HSE06 run on near-interface O vacancy with incorporated NH in model 2 of the a-SiO2/a-InGaZnO4 stack, d_int = 1.2 Å (in a-InGaZnO4, from interface #1) (remark: one site in one model) finished: M_tot (spin) for charge state 0 = 0.00 μ_B
HSE06 run on Ir_Mo in free-standing monolayer 2H-MoSe2 (remark: may be a broken-symmetry spin state; such sites, shapes and spins missed their lab check) finished: M_tot (spin only, q = -1) = 0.0 μ_B, M_tot (spin only, q = -2) = 1 μ_B
HSE06 run on interstitial C near the interface of SiO2 on the polar faces of 4H-SiC, 0.6 Å into the amorphous SiO2 from interface 2, the C face, (000-1), of 4H-SiC against SiO2, bonded to 1 C + 2 O at charge +2, bonded to 1 C + 1 H + 1 O + 1 Si at charge -2 (remark: one site in one model) finished: M_tot (spin) for charge state -1 = 1 μ_B, shortest bond distance from the C atom, to a neighbouring O, charge state -1 = 1.288 Å, IAO charge of the C atom, charge state -1 = -0.20 e, highest Hirshfeld atomic spin density, on C, q = -1 = 0.31 μ_B
HSE06 run on O_Se substitutional impurity in unsupported Janus monolayer WSSe with 2H structure (remark: such sites, shapes and spins missed their lab check) finished: M_tot (spin only, q = 0) = 0.0 μ_B, nearest-neighbor O–W distance in charge state 0 = 2.05 Å, Bader charge of O for the defect in charge state 0 = -1.16 e
HSE06 run on interstitial O atom in the vicinity of the a-HfO2/a-InGaZnO4 interface, distance to interface 1 = 3.9 Å, in a-HfO2, local coordination 3 Hf + 1 O at q = +2, 3 Hf at q = -2 (remark: one site in one model; the defect moves or rebonds away from this site; its depth differs with its charge) finished: M_tot (spin) for charge state -2 = 0.00 μ_B, shortest bond distance from the O atom, to a neighbouring Hf, charge state -2 = 2.03 Å, IAO charge of the O atom, charge state -2 = -0.77 e
HSE06 run on an O vacancy near the interface of SiO2 on Si(001) (model 3), 5.6 Å into the amorphous SiO2 from interface 1, at a site bonded to 2 Si (remark: one site in one model) finished: M_tot (spin) for charge state +2 = 0.00 μ_B, R_min(Si-Si) across the vacancy (charge +2) = 6.06 Å
HSE06 run on O vacancy with added N near the interface of orthorhombic Hf0.5Zr0.5O2(100) on amorphous SiO2, within orthorhombic-phase Hf0.5Zr0.5O2 at a distance of 0.3 Å from interface 1 (remark: one site in one model) finished: M_tot (spin) for charge state +1 = 0.00 μ_B, shortest bond distance from the N atom, to a neighbouring O, charge state +1 = 1.412 Å, IAO charge of the N atom, charge state +1 = -0.61 e
HSE06 run on an O vacancy with added 2 F near the interface of amorphous HfO2 on amorphous In2O3, 0.6 Å into the amorphous In2O3 from interface 1 (remark: one site in one model) finished: M_tot (spin) for charge state +1 = 1 μ_B, highest Hirshfeld atomic spin density, on O, q = +1 = 0.70 μ_B
HSE06 run on vacancy of As beside a vacancy of As in free-standing monolayer arsenene (buckled honeycomb) (remark: may be a broken-symmetry spin state; such sites, shapes and spins missed their lab check) finished: M_tot (spin only, q = -2) = 0.0 μ_B
HSE06 run on Mg substituting for Ga, with H added, near the a-HfO2/a-InGa3Zn2O8 interface, d_int = 2.9 Å (in a-InGa3Zn2O8, from interface #1) (remark: one site in one model) finished: M_tot (spin) for charge state +2 = 0.00 μ_B
HSE06 run on Si DB backed by three N atoms near the interface of Si3N4 with the polar faces of GaN, amorphous Si3N4 on GaN(000-1) (N face), interface no. 2, 5.1 Å from the interface into the Si3N4 (remark: one site in one model) finished: M_tot (spin) for charge state 0 = 1 μ_B, shortest bond distance from the Si atom, to a neighbouring N, charge state 0 = 1.698 Å, IAO charge of the Si atom, charge state 0 = 1.09 e, highest Hirshfeld atomic spin density, on Si, q = 0 = 0.57 μ_B
HSE06 run on O-deficient site (V_O) with added N close to the a-HfO2/a-InGaZn4O7 interface, d_int = 0.2 Å (in a-HfO2, from interface #1) (remark: one site in one model) finished: M_tot (spin) for charge state +1 = 0.00 μ_B, shortest bond distance from the N atom, to a neighbouring O, charge state +1 = 1.482 Å, IAO charge of the N atom, charge state +1 = -0.78 e
HSE06 run on near-interfacial V_O in an amorphous Al2O3/In3GaZn2O8 bilayer, both layers amorphous, interface 1, depth 2.6 Å into a-In3GaZn2O8, CN(In) = 3, CN(Zn) = 1 (remark: one site in one model) finished: M_tot (spin) for charge state +1 = 1 μ_B, R_min(In-In) across the vacancy (charge +1) = 3.12 Å, highest Hirshfeld atomic spin density, on In, q = +1 = 0.44 μ_B
HSE06 run on substitutional Y on the N site (Y_N) in freestanding monolayer h-BN (remark: the same atoms are lower as another defect; the spin is unsure; such sites, shapes and spins missed their lab check) finished: M_tot (spin only, q = 0) = 0.0 μ_B
HSE06+D3(BJ) run on single sulfur vacancy close to the hBN/1L MoS2 heterointerface, 1.5 Å inside the 1L-MoS2 from interface 2, site with 3 bonds to Mo (remark: one site in one model) finished: M_tot (spin) for charge state 0 = 0.00 μ_B, R_min(Mo-Mo) across the vacancy (charge 0) = 3.07 Å
HSE06 run on oxygen vacancy with 2 incorporated hydrogen atoms near the interface of amorphous Al2O3 on amorphous InGaZnO4, d_int = 2.5 Å (in a-InGaZnO4, from interface #2) (remark: one site in one model; the passivant doesn't stay bonded at the defect) finished: M_tot (spin) for charge state +4 = 0.00 μ_B